DFT results

| crystal | system | theory | remark | ΔBE(Al 2p3/2) vs. the substrate peak [eV] |
|---|---|---|---|---|
| bare α-Al2O3(1-102) | surface Al atom (bonded to 5 O, and to O of the adsorbate; 0.2 Å below the adsorbate-free surface's top heavy atom; Al-O 1.78 to 2.03 Å, Al-adsorbate O 1.81 Å) beside reacted acetylacetone (enol) (split into C5H7O2 (on Al) and H (on O)), coverage 0.82 per nm² | PBEsol ΔSCF on r²SCAN+rVV10 geometries | other products may be lower | 0.31 |